## SrTh3Al8 [#191]
r²SCAN results
D_calc: 5.70 g/cm^3
energy above the convex hull of competing phases: 38 meV atom⁻¹
E_coh: 4.44 eV per atom
D(EF): 0.37 per eV per atom

## Ca2GaPN4 [#82]
r²SCAN results
D_calc: 3.97 g/cm^3
energy above the convex hull of competing phases: 86 meV atom⁻¹
E_coh: 4.77 eV per atom